{"formula": "clean C54 TiSi2(001) surface", "case": "surface Ti atom (bonded to 8 Si, and to Al of the adsorbate; level with the adsorbate-free surface's top heavy atom) beside reacted AlHMe2 (split into C2H6Al (on Si and Ti) and H (on Si and Ti)), adsorbate coverage of 0.64 per nm²", "xc": "r²SCAN ΔSCF on r²SCAN+rVV10 geometries", "remark": "its lab check passed, but had no case like this; the thin slab distorts; the surface is metastable, as it has a lower form; its calibration, in a metal, may not carry over; other products may be lower", "core-level Ti 2p3/2 binding energy (from the Fermi level, calibrated to one measured line) [eV]": 453.95}
{"formula": "fluorinated anatase TiO2 (101), terminal F density 5.2 nm⁻², bridging F density 5.2 nm⁻²", "case": "surface Ti atom (bonded to 4 O and F, and to I of the adsorbate; 1.7 Å below the adsorbate-free surface's top heavy atom) beside reacted SiH2I2 (split into FH2ISi (with F from the slab, with no bond to the surface) and I (on Ti)), adsorbate coverage of 0.86 per nm²", "xc": "r²SCAN ΔSCF on r²SCAN+rVV10 geometries", "remark": "its lab check passed, but had no case like this; its calibration, in a metal, may not carry over; other products may be lower; less sure, as electrons probably drifted into a level that the hole pulls down; less sure for a transition metal in a compound", "core-level Ti 2p3/2 binding energy (from the vacuum level of the adsorbate-free surface, calibrated to one measured line) [eV]": 464.72}
{"formula": "bare TiN(100) surface", "case": "surface Ti atom (bonded to 5 N, and to F of the adsorbate; 0.1 Å below the adsorbate-free surface's top heavy atom) beside intact adsorbed CH3F, adsorbate coverage of 0.86 per nm²", "xc": "PBEsol ΔSCF on r²SCAN+rVV10 geometries", "remark": "its lab check passed, but had no case like this; its calibration, in a metal, may not carry over", "core-level Ti 2p3/2 binding energy (from the Fermi level, calibrated to one measured line) [eV]": 454.87}
{"formula": "clean Ti(0001)", "case": "surface Ti atom (bonded to 2 H and 9 Ti, and to Si of the adsorbate; 0.2 Å above the adsorbate-free surface's top heavy atom) beside the adsorbed product of the step SiH4 → SiH3* + H*, adsorbate coverage of 0.84 per nm²", "xc": "RPBE ΔSCF on r²SCAN+rVV10 geometries", "remark": "its lab check passed, but had no case like this; the product may have lower forms", "core-level Ti 2p3/2 binding energy (from the Fermi level, calibrated to one measured line) [eV]": 453.74, "core-level Ti 2p3/2 binding-energy shift (relative to the substrate's own line) [eV]": 0.00}